Computed values

When Li₂O₅Si₂ (Pbcn, no. 60) is calculated with DD-r2SCANH, the excess of the least direct gap over the band gap by DD-r2SCANH is 0.14 eV.
We ran r²SCAN on a Va_S× center in As₂Ga₂Li₈S₃ (P-3m1, no. 164) (S-rich regime) and found that its formation energy is 5.21 eV.
We ran r2SCAN+rVV10 on Co₂Si₃Te₃ (R-3, no. 148) and found that its density is 6.29 g/cm³, its energy above competing phases is 139 meV/atom and its cohesive energy is 4.14 eV/atom.
We ran r2SCAN+rVV10 on Sn2GeI6 (Fddd) and found that its magnetic moment is 0.00 μB per atom.
When the (100) C₅N₁₀RbY₃ surface (P2₁/m, no. 11) is calculated with r²SCAN, the adsorption energy of H2O by the try's functional is -0.94 eV.
When LiSi₈Y₇ (Pmmn, no. 59) (face: (0 0 1)) is calculated with r²SCAN, the surface energy of the lowest termination of (001) is 0.37 J/m² and the work function of the lowest termination of (001) is 3.50 eV.
We ran HSE on Pr4PdO7 (C2/m) (remark: 4f levels left out) and found that its calculated least direct gap is 2.54 eV.
We ran r2SCAN+rVV10 on CsRbNi18In16Sb4 (R3m) and found that its mean surface energy of the equilibrium shape is 0.31 J/m², its share of the equilibrium shape on its main form of face is 83 %, its flatness of the equilibrium shape is 8.62, its elongation of the equilibrium shape is 1 and its sphericity of the equilibrium shape is 0.47.
We ran r2SCAN+rVV10 on L12 Ni3Ge (Pm-3m) and found that its formation energy is -0.26 eV per atom. Experiment gives it a formation enthalpy of -117 kJ/mol.
When the (100) GaIrTm surface (Pnma, no. 62) is calculated with r²SCAN, the adsorption energy of whole CH4 in r2SCAN is -0.21 eV.
We ran r2SCAN+U on InMnO₄P (Pna2₁, no. 33) and found that its density is 4.07 g/cm³ and its energy above competing phases is 55 meV/atom.
We ran r²SCAN on BiCs₃O₈V₂ (P-3m1, no. 164) and found that its magnetic moment is 0.00 μB per atom.